First-principles data

a-InGaZnO4 functionalized with OH at 6.9 groups/nm², Cl atom (in AlCl; bonded to Al; accepting an H bond from O) of the adsorbed product of the step O-H* + O-AlMeCl* → (O)2AlCl* + CH4 (earlier: AlMe2Cl monomer binds at O-H and loses Me as CH4), areal coverage of 0.86 per square nanometer by r2SCAN+rVV10 (remark: one small patch, and a learned potential made the glass; the surface is metastable, as it has a lower form; the product may have lower forms) → r(Cl-Al) 2.16 Å, hydrogen-bond distance to the H of the donor O–H group 2.32 Å, z − z(top heavy atom of the adsorbate-free surface) 0.9 Å